Simulation summary

| formula | space group | system | method | γ_surf [J/m^2] |
|---|---|---|---|---|
| Rb13K4CuC18O18N18 | C2 | (20-1) surface | r2SCAN | 0.3 |